Formula; Space group; System; Theory; Remark; Result; lab value
Fr3CsBr4I4; Amm2; -; DSH; -; calculated smallest direct gap 3.500 eV; -
4H-ZnS; -; -; LDA; -; calculated smallest direct gap 2.003 eV; band gap = 3.85 eV (4H)
In2Ga6Se7S; P3m1; +0.5% biaxial strain in the (0001) plane; CAM-B3LYP; -; calculated smallest direct gap 3.839 eV; -
ZrS2; R-3m; at 1 GPa; HSEsol; -; calculated smallest direct gap 2.278 eV; -
ZrCuIn; F-43m; -; r²SCAN; doubtful: the gap is so narrow that the bands may be crossed or inverted; calculated smallest direct gap 0.049 eV; -
GaAlAsSb; Pmm2; ε_biax = -0.8% in the (001) plane; HSE06; -; calculated smallest direct gap 1.024 eV; -
calcium titanate-type MgAl2O4; -; uniaxially strained by +0.5% along [001]; GW (G0W0@r²SCAN); -; calculated smallest direct gap 8.256 eV; -
Sr2IrH5; I4mm; +2.4% uniaxial strain along [001]; r²SCAN; -; calculated smallest direct gap 0.849 eV; -
Cs6OS2; P-3m1; -; r²SCAN; -; calculated smallest direct gap 2.587 eV; -
rock-salt CaO; Fm-3m; -1.6% uniaxial strain along [110]; TPSSh; -; calculated smallest direct gap 5.045 eV; unstrained CaO (NaCl structure, Fm-3m): smallest direct gap = 6.88 eV (2 K, at X)
Ga2Sb2Te5Se; Cm; keeping the Ga2Al2Te5Se lattice; rVV10; -; calculated smallest direct gap 0.759 eV; -
MgCd3Hg2Te6; P3m1; +1.2% uniaxial strain along [1-100]; mTASK; -; calculated smallest direct gap 0.798 eV; -
ScMoN3; Cmcm; -; PBEsol; -; calculated smallest direct gap 0.461 eV; -
YScO2H2; P-4m2; -; HSE06; -; "calculated smallest direct gap 4.692 eV; hole mass (harmonic mean over directions) 1.663 m_e"; -
Cs2SrCaBr6; Fm-3m; -; HSE06; -; calculated smallest direct gap 5.449 eV; -
Kr; P63/mmc; -; ωB97X; -; calculated smallest direct gap 12.92 eV; Kr (solid, Fm-3m): band gap = 11.7 eV